{"compound": "ordered Ta1.5Nb0.5Mo", "space_group": "P4/mmm, tetragonal", "method": "DFT-HSE06", "B0 [GPa]": 222}